DFT results

According to rev-vdW-DF2, CuZrF6 (copper(II) hexafluorozirconate) (P-3) has a density of states within about 0.4 eV of the Fermi level of 0.280 states/eV per atom, a spin polarisation near the Fermi level of -96.59 % and a largest spin moment on one atom of 0.723 μB.